{"formula": "Mg4CuSe5", "sg": "I4/mmm", "xc": "SevenNet-0 (machine-learned potential)", "incompressibility [GPa]": 61}